compound & case & functional & remark & total energy referenced to the polar configuration [meV per 10-atom cell] \\
\hline
single-layer CuBiP2S6 with the CuInP2S6 structure & in a form with the mobile ion in the middle plane, moved towards the other metal, on the polar form's lattice & PBEsol & not checked against measurements & 143.79 \\
single-layer CuYP2Se6 with the CuInP2S6 structure & antipolar phase with polarization reversed in every other row of cells, on the polar lattice & r²SCAN+rVV10 & not checked against measurements & -27.1 \\
single-layer CuLaP2Se6 with the CuInP2S6 structure & antipolar phase with polarization reversed in every other row of cells, on the polar lattice & r²SCAN+rVV10 & not checked against measurements & -193.50 \\